Computed values

When KHBr2 (I4/mcm) is calculated with DFT (LDA), the hole mass (harmonic mean over directions) is 0.866 m_e.
When hexagonal Zn2Ni3Y (P6/mmm) is calculated with r2SCAN+rVV10, the density of states within about 0.2 eV of the Fermi level is 0.466 states/eV per atom.
When orthorhombic Mn2GeSe4 (Cmmm) is calculated with DFT-PBEsol (remark: not the ground state; without LO-TO splitting), the highest zone-center phonon frequency is 241 cm-1.
We ran optB88-vdW on tetragonal Zr2HfYN (P4/mmm) and found that its calculated band gap is 0.0 eV.
When tetragonal MoBaO4 (I41/amd) is calculated with DFT-PBEsol, the shear modulus (Hill average) is 14.96 GPa, the Young's modulus (Hill average) is 41.23 GPa, the elastic constant C11 is 99.25 GPa, the elastic constant C12 is 18.94 GPa and the elastic constant C13 is 35.24 GPa.
We ran HSE06+D3(BJ) on trigonal TiZrHfS6 (P312) and found that its mean electron effective mass is 0.59 m_e.
We ran DFT-PBEsol on orthorhombic GaTiSi (Cmcm) and found that its formation energy is -0.6 eV/atom.
We ran DFT-HSE06 on tetragonal Ir2MnTa (P4/mmm) (remark: doubtful: it relaxed to a cell whose proportions differ from the given one's by over 8%) and found that its density of states within about 0.4 eV of the Fermi level is 0.301 states/eV per atom, its spin polarisation near the Fermi level is -62.28 % and its largest spin moment on one atom is 4.118 μB.
We ran DFT-PBEsol on hexagonal PtScP (P-6m2) and found that its elastic constant C13 is 89.59 GPa, its elastic constant C33 is 134.9 GPa, its elastic constant C44 is 56.02 GPa, its Poisson's ratio (Hill average) is 0.356, its longitudinal speed of sound in a polycrystal is 4.766 km/s and its transverse speed of sound in a polycrystal is 2.252 km/s.
When rhombohedral Ag3Rb3Sb2 (R-3m) is calculated with PET-MAD-S 1.6 (machine-learned potential), the shear modulus (Hill average) is 6.97 GPa, the Young's modulus (Hill average) is 18.57 GPa, the elastic constant C11 is 28.57 GPa, the elastic constant C12 is 12.41 GPa, the elastic constant C13 is 12.51 GPa and the elastic constant C33 is 34.84 GPa.
We ran LAK on tetragonal GaRh2BaAs (I4mm) and found that its calculated band gap is 0.0 eV.
When cubic Al3Ti (+4.5% shear strain between [110] and [001]) is calculated with HSEsol, the density of states within about 0.2 eV of the Fermi level is 0.490 states/eV per atom, the mean Fermi velocity is 5.709 10⁵ m/s, the energy relative to the unstrained cell is 7.994 meV/atom and the shear stress is 3.992 GPa.
We ran DFT-HSE06 on cubic RuYKH6 (F-43m) and found that its formation energy is -0.5 eV/atom.
We ran AM05 on orthorhombic CuSbTe (Pmn21) (on the lattice of NiSbTe) and found that its density of states within about 0.2 eV of the Fermi level is 0.389 states/eV per atom.
We ran DFT (LDA) on rhombohedral Mg3Ba2Ge (R-3m) and found that its lowest optical phonon at the zone centre (negative if imaginary) is 89.85 cm⁻¹.
We ran DFT (LDA) on tetragonal InLi2Pt (P4/mmm) (on the lattice of PtAu2In) and found that its density of states within about 0.2 eV of the Fermi level is 0.348 states/eV per atom and its mean Fermi velocity is 7.977 10⁵ m/s.
When monoclinic InK2I5 (C2) is calculated with PET-MAD-S 1.6 (machine-learned potential) (remark: without LO-TO splitting), the highest zone-center phonon frequency is 178 cm-1.
We ran DFT-r2SCAN on monoclinic HgAg2GeSSe3 (Cm) (-0.5% biaxial strain in the (001) plane) and found that its volume is 25 Å³/atom.
When tetragonal GaSbOS2 (P4/nmm) is calculated with DFT (LDA), the calculated band gap is 0.0 eV.
When tetragonal CaBaF2Br2 (P4mm) is calculated with DD-r2SCANH, the calculated smallest direct gap is 7.147 eV.
When rhombohedral CsAsTe2 (R3m) is calculated with DFT-PBEsol, the mean electron effective mass is 0.11 m_e.
When triclinic BiSb3P4O4 (P1) is calculated with r2SCAN+D3(BJ), the hole mass (harmonic mean over directions) is 0.297 m_e.
When monoclinic Cs2CN2 (C2/m) is calculated with DFT-PBEsol, the volume is 23 Å³/atom.
When cubic Fe4TiZr (F-43m) is calculated with SevenNet-0 (machine-learned potential), the longitudinal speed of sound in a polycrystal is 5.620 km/s, the transverse speed of sound in a polycrystal is 2.693 km/s and the elastic Debye temperature is 375.6 K.
When orthorhombic TiZrN2 (Pmmn) is calculated with DFT-r2SCAN, the volume is 11 Å³/atom.
We ran HISS+SOC on Ge3Si5 (R3m) and found that its calculated smallest direct gap is 1.956 eV.
When CaYIr2Al (C2) is calculated with HSE12s, the calculated band gap is 0.0 eV.
We ran DFT-HSE06 on SrGeCl (R-3m) and found that its mean electron effective mass is 0.09 m_e.
When hexagonal NbLiTe2 (P63/mmc) is calculated with PET-OMat-S (machine-learned potential), the lowest optical phonon at the zone centre (negative if imaginary) is 33.73 cm⁻¹.
When Co3NiGa4Ge4 (I-42m) is calculated with DFT-PBEsol (remark: not the ground state), the formation energy is -0.3 eV/atom.
When L10 PtCo (+1% uniaxial strain along [001]) is calculated with MEAM (force field) (remark: without LO-TO splitting), the highest zone-center phonon frequency is 218 cm-1.
We ran DFT-PBEsol on KAgZn3S3O (Cm) and found that its volume is 19 Å³/atom.